Simulation summary

Q: What does r2SCAN meta-GGA give for Nb5Ge3 in I4/mcm?
A: The shear modulus is 102 GPa and the Young's modulus (Y) is 260 GPa.

Task: estimate the r2SCAN meta-GGA result for PdAsSe in P2_13, #198.
Answer: shear modulus 40 GPa and Young's modulus (Y) 105 GPa

Q: What does r2SCAN meta-GGA give for Mg3Al4Ir(HPO4)4(PO4)4·8H2O in P1, #1?
A: The shear modulus is 28 GPa and the Young's modulus (Y) is 68 GPa.

Q: What does r2SCAN meta-GGA give for Y3Ni4Si4 in Immm, #71?
A: The shear modulus is 58 GPa and the Young's modulus (Y) is 150 GPa.